Simulation summary

Task: estimate the r²SCAN result for TaWC2 (P4/mmm) (biaxial ε∥ = +2.4%, (001) plane) (remark: doubtful).
Answer: energy difference ΔE with respect to the unstrained lattice 31.15 meV/atom